Simulation summary

tetragonal WCu8 (I4/mmm); DFT (PBEsol) (remark: without LO-TO splitting); highest phonon wavenumber at q = 0 (without LO–TO splitting) 272 cm⁻¹
cubic NbV4Rh (F-43m); DFT (PBEsol) (remark: without LO-TO splitting); highest phonon wavenumber at q = 0 (without LO–TO splitting) 405 cm⁻¹
tetragonal Co4Ni5In (P4/mmm); DFT (PBEsol) (remark: without LO-TO splitting); highest phonon wavenumber at q = 0 (without LO–TO splitting) 264 cm⁻¹
tetragonal Hf2FeMg (P4/mmm); DFT (PBEsol) (remark: without LO-TO splitting); highest phonon wavenumber at q = 0 (without LO–TO splitting) 216 cm⁻¹
tetragonal Fe4CoNi15 (P4/mmm); DFT (PBEsol) (remark: without LO-TO splitting); highest phonon wavenumber at q = 0 (without LO–TO splitting) 289 cm⁻¹
orthorhombic TiSiO4 (titanium orthosilicate) (Pmmm); MACE-MPA-0+D3(BJ) (machine-learned potential) (remark: without LO-TO splitting); highest phonon wavenumber at q = 0 (without LO–TO splitting) 891 cm⁻¹
tetragonal TaW7 (I4/mmm); PET-MAD-S 1.6 (machine-learned potential) (remark: without LO-TO splitting); highest phonon wavenumber at q = 0 (without LO–TO splitting) 191 cm⁻¹
BaTaIrO6 (P312); MACE-MPA-0 (machine-learned potential) (remark: without LO-TO splitting); highest phonon wavenumber at q = 0 (without LO–TO splitting) 662 cm⁻¹
MgZnMo2P4 (P-3m1); MACE-MPA-0 (machine-learned potential) (remark: without LO-TO splitting); highest phonon wavenumber at q = 0 (without LO–TO splitting) 285 cm⁻¹
Au3Ag4In2 (C2/m); SevenNet-l3i5 (machine-learned potential) (remark: without LO-TO splitting); highest phonon wavenumber at q = 0 (without LO–TO splitting) 126 cm⁻¹
Fe2Ir4GaAl (P4/mmm); DFT (PBEsol) (remark: without LO-TO splitting); highest phonon wavenumber at q = 0 (without LO–TO splitting) 344 cm⁻¹
tetragonal AgCu (P4/mmm); EAM (force field) (remark: doubtful: it relaxed to a cell whose proportions differ from the given one's by over 8%; without LO-TO splitting); highest phonon wavenumber at q = 0 (without LO–TO splitting) 209 cm⁻¹